Computed values

La3MnGaSe7 in P63 by r2SCAN+rVV10 -> shear modulus G 25.6 GPa, elastic modulus (E) 66.2 GPa, negative ratio of transverse to axial strain 0.29, ρ 5.92 g/cm³, bulk modulus of elasticity 53.3 GPa, universal elastic anisotropy index 1.0